| Crystal | Symmetry | Case | Method | Result |
|---|---|---|---|---|
| orthorhombic TiTaO4 (titanium tantalum oxide) | No. 65 | -3% uniaxial strain along [010], other dimensions held | PBE | density of states within about 0.2 eV of the Fermi level 0.520 states/eV per atom; spin polarisation near the Fermi level 54.96 %; largest spin moment on one atom 0.491 μB; energy relative to the unstrained cell 14.07 meV/atom; uniaxial stress, positive in tension -13.27 GPa |
| hexagonal MgSiN2 | No. 187 | - | r2SCAN+D3(BJ) | density of states within about 0.2 eV of the Fermi level 0.509 states/eV per atom; mean Fermi velocity 2.052 10⁵ m/s |